Simulation summary

PBE+U run on orthorhombic VMnKF6 (space group Imma, #74) finished: mean atomic volume = 17.0 Å³/atom